DFT (PBEsol) gives lanthanum at the indium position (La_In) in IGZO [R3m] (ordered structure, neutral charge state) (remark: its small supercell probably lowers the symmetry) a La self-force constant along the softest principal axis of 7.7 eV/Å², an intermediate principal on-site spring constant k_mid of lanthanum of 16.7 eV/Å² and an on-site force constant of La along the stiffest direction of 16.7 eV/Å².